DFT results

monoclinic (P21/c) ZrO2 with La on 6.25% of the cation sites and compensating vacancies on 1.56% of the O sites, with the dopants filling adjacent cation planes in turn, normal to the polar phase's c axis, stress-free, Zr30La2O63 cell by PBEsol (remark: not checked against measurements) -> min(apc, bpc, cpc) 5.172 Å, second-longest pseudocubic lattice parameter 5.239 Å, longest pseudocubic lattice constant 5.322 Å